Simulation summary

When Ac₂(CN₂)S₂ (C2/m) is calculated with r²SCAN shifted to the HSE06 gap, the static refractive index n(0) is 2.17, the ε_inf is 4.69, the index of refraction at 589 nm is 2.24, the long-wavelength refractive-index anisotropy is 0.277, the refractive-index anisotropy at 589 nm is 0.305 and the Abbe coefficient is 23. When Na₄MgSi₂Se₆ (C2) is calculated with r²SCAN shifted to the HSE06 gap, the static refractive index n(0) is 2.23, the ε_inf is 4.96, the index of refraction at 589 nm is 2.34, the long-wavelength refractive-index anisotropy is 0.128, the refractive-index anisotropy at 589 nm is 0.147 and the Abbe coefficient is 15. When CsScInCl₆ (P312) is calculated with r²SCAN+rVV10 shifted to the HSE06 gap, the static refractive index n(0) is 1.89, the ε_inf is 3.56, the index of refraction at 589 nm is 2.40, the long-wavelength refractive-index anisotropy is 0.242, the refractive-index anisotropy at 589 nm is 0.958 and the photon energy hν at the 1 per micron onset of direct absorption is 1.09 eV. When CaBiF₅ (P2₁/c) is calculated with r²SCAN shifted to the HSE06 gap with spin–orbit coupling, the static refractive index n(0) is 1.67, the ε_inf is 2.78, the index of refraction at 589 nm is 1.69, the long-wavelength refractive-index anisotropy is 0.054, the refractive-index anisotropy at 589 nm is 0.057 and the Abbe coefficient is 43.